{"compound": "CaIr7La", "space_group": "R-3m, No. 166", "method": "DFT-PBE", "density [g/cm³]": 15.51, "energy above competing phases [meV/atom]": 51, "cohesive energy [eV/atom]": 6.73, "states at Fermi level [per eV per atom]": 1.13}
{"compound": "InHf2O5F", "space_group": "Imm2", "method": "DFT-HSE06", "net magnetic moment [μB per atom]": 0.00}
{"compound": "I6Na2Te", "space_group": "R-3, No. 148", "method": "DD-RSH-CAM with spin-orbit coupling", "calculated band gap [eV]": 2.71}
{"compound": "Cu2GeLi", "space_group": "Fm-3m, No. 225", "method": "DFT-r2SCAN", "density [g/cm³]": 6.91, "energy above competing phases [meV/atom]": 16, "cohesive energy [eV/atom]": 3.48, "states at Fermi level [per eV per atom]": 0.23}
{"compound": "Rb5Co2O7", "space_group": "Fmm2", "method": "r2SCAN+U", "density [g/cm³]": 3.54, "energy above competing phases [meV/atom]": 81}
{"compound": "BaCo2OS2", "space_group": "Pmmn, No. 59", "method": "DFT-r2SCAN", "formation energy [eV per atom]": -1.39}
{"compound": "MgMnTe2", "space_group": "Imm2, No. 44", "method": "a study of an altermagnet's splitting in HSE06 (with r2SCAN+rVV10's k-mesh correction)", "remark": "from a coarse k-mesh", "mean altermagnetic splitting in HSE06 [eV]": 0.112}
{"compound": "CLiNSe", "space_group": "Pnma, No. 62", "method": "DFT-r2SCAN", "volume [Å³ per atom]": 16.8}
{"compound": "Cs2AuI7", "space_group": "I4/mmm", "method": "DFT-r2SCAN", "density [g/cm³]": 4.62, "energy above competing phases [meV/atom]": 18, "cohesive energy [eV/atom]": 2.15}
{"compound": "Al6CeCo", "space_group": "P4/mmm, No. 123", "method": "DFT-r2SCAN", "net magnetic moment [μB per atom]": 0.00}
{"compound": "CoHoIn5", "space_group": "P4/mmm, No. 123", "method": "DFT-PBE", "density [g/cm³]": 8.41, "energy above competing phases [meV/atom]": 0, "states at Fermi level [per eV per atom]": 0.38}
{"compound": "Zr5TiO2", "space_group": "P2221", "method": "DFT-r2SCAN", "volume [Å³ per atom]": 17.2}
{"compound": "GaPd3", "space_group": "Pnma, No. 62", "method": "DFT-PBE", "net magnetic moment [μB per atom]": 0.00}
{"compound": "Au3Cs3Sb2", "space_group": "R-3m, No. 166", "method": "DFT-PBE", "volume [Å³ per atom]": 39.3}
{"compound": "lutetium hafnate", "space_group": "Ama2, No. 40", "method": "DFT-HSE06", "formation energy [eV per atom]": -3.62}
{"compound": "Ni3V2O8", "space_group": "P21/c", "method": "a study of an altermagnet's splitting in HSE06 (with r2SCAN's k-mesh correction)", "remark": "from a coarse k-mesh", "mean altermagnetic splitting in HSE06 [eV]": 0.029}
{"compound": "Be2H7La", "space_group": "P41212, No. 92", "method": "DFT-HSE06", "calculated band gap [eV]": 3.18}
{"compound": "B4CoLa2Os3", "space_group": "C2, No. 5", "method": "DFT-r2SCAN", "formation energy [eV per atom]": -0.49}
{"compound": "Cl6CuNaRb2", "space_group": "I4/mmm, No. 139", "system": "NM calculation", "method": "r2SCAN+rVV10", "volume [Å³ per atom]": 25.7}
{"compound": "CrPtSb", "space_group": "F-43m, No. 216", "method": "DFT-r2SCAN", "shear modulus [GPa]": 34, "Young's modulus [GPa]": 93}
{"compound": "K2Zn3SiAs4", "space_group": "C222", "method": "DFT-HSE06", "calculated band gap [eV]": 0.95}
{"compound": "AlV3", "space_group": "Pm-3n, No. 223", "method": "DFT-PBE", "density [g/cm³]": 5.38, "cohesive energy [eV/atom]": 5.03, "states at Fermi level [per eV per atom]": 1.95}
{"compound": "AlRuTi2", "space_group": "Fm-3m, No. 225", "method": "DFT-r2SCAN", "volume [Å³ per atom]": 15.1}
{"compound": "ordered Na0.5Li0.5HgCl3", "space_group": "Pmc21, No. 26", "method": "r2SCAN+rVV10", "density [g/cm³]": 4.45, "energy above competing phases [meV/atom]": 40, "cohesive energy [eV/atom]": 2.53}